Computed values

| Formula | System | Theory | Ti-O Wiberg bond order (bond to the leaving group) | Intrinsic atomic orbital charge on the central Ti [e] | Intrinsic atomic orbital charge on the leaving O [e] |
|---|---|---|---|---|---|
| INT2 for cleavage of the Ti-O bond of the TiO2 model cluster Ti(OH)F2-OTi(OH)3 by HF plus H3O⁺ in aqueous solution | 3 further explicit waters, etchant at 1 mol/L, its parts already together, a path on which the metal first binds the new group; at this point: with the bond whole and a new group other than water on the metal | ωB97M-V/SMD//B3LYP-D4 | 0.44 | 1.62 | -0.78 |